near-interface O vacancy with 2 N substituted for 2 O beside it, for amorphous SiO2 on amorphous InGaZnO4, within non-crystalline InGaZnO4, 0.8 Å from interface no. 1 by r2SCAN (remark: one site in one model; a metastable level in HSE06; involves a charge at which two N have bonded as N2 or its anion; includes a wider rearrangement of the stack; an unsure charge correction; its depth differs with its charge; the same calculation in HSE06 missed its lab check) -> ε(+2/+1) − E_VBM, a-InGaZnO4 0.00 eV